Q: What does HISS give for the (001) Sc5SbTe4 surface [No. 87] (8.7 Å thick film) (remark: doubtful: it includes the strain energy of another functional's geometry)?
A: The surface energy is 0.40 J/m².

Q: What does optPBE-vdW give for the (010) face of OsBiSe (osmium bismuth selenide) [No. 14] (12.8 Å thick film) (remark: doubtful: it includes the strain energy of another functional's geometry)?
A: The surface energy is 0.99 J/m².

Task: estimate the PBEsol result for the (010) face of SrCrMn2F8 (strontium chromium manganese fluoride) [No. 65] (11.1 Å thick film) (remark: not the ground state).
Answer: surface energy 0.29 J/m²

Q: What does r2SCAN give for the (11-20) surface of KLiTlSb [R3m] (4.7 Å film)?
A: The surface energy is 0.33 J/m².

Task: estimate the WC result for the (10-10) InSbTe2 surface [No. 166] (3.8 Å thick film) (remark: doubtful: it includes the strain energy of another functional's geometry).
Answer: surface energy 0.46 J/m²

Task: estimate the r2SCAN result for the (010) surface of HgZn3STe3 [Amm2] (8.5 Å film).
Answer: surface energy 0.32 J/m²

Task: estimate the r2SCAN result for the (001) face of Fe2Ir intermetallic [No. 12] (5.8 Å thick film).
Answer: surface energy 2.61 J/m²

Q: What does r2SCAN give for the (10-10) surface of Rh3Sn [P63/mmc] (9.6 Å film)?
A: The surface energy is 1.44 J/m².